Computed values

Formula & Space group & Case & Functional & Remark & Result \\
\hline
monoclinic RbCo₃O₆ & C2/m, monoclinic & (010) facet, 16.8 Å film & DFT-r2SCAN & - & E_vac − EF 5.60 eV \\
UOS & P4/nmm & (100) surface, 5.6 Å film & DFT-PBEsol & doubtful & DOS within ~0.2 eV of EF 1.976 states/eV per atom; spin polarization near EF 94.52 % \\
Sc5Co2Ag & Fmmm & Pd substituting for Ag, 1 in 4 & DFT-PBEsol & - & DOS within ~0.4 eV of EF 1.001 states/eV per atom \\
V2WSi2 & - & (100) film, about 10 Å thick (on the ordered crystal's own axes), with Ta for the outermost V & DFT-HSE06 & - & DOS within ~0.2 eV of EF 0.363 states/eV per atom \\
tetragonal Pd₂OCl₂ & I4₁/amd, tetragonal & neutral V(Pd) defect, 30-atom cell, from the pure elements & DFT-r2SCAN & - & E_f 2.14 eV \\
trigonal Pb₃SSeTe & P3m1, trigonal & As(Se) defect (site 2 of 2), 1 in 6 & vdW-DF & doubtful: it includes the strain energy of another functional's geometry & substitutional energy 1.89 eV \\
orthorhombic Sc₃Ga₃Al₂N₈ & Cmm2, orthorhombic & Zn(Al) defect (site 2 of 2), 1 in 4 & DFT-HSE06 & doubtful: the cells may be in different spin or electronic states, so their differences needn't come from the stated change & theoretical widest band gap in the vicinity of the Fermi level 3.326 eV \\
tetragonal V₃Te₂ & I4/mmm, tetragonal & ultrathin sheet, 3 layers & DFT (LDA) & - & DOS within ~0.2 eV of EF 0.744 states/eV per atom \\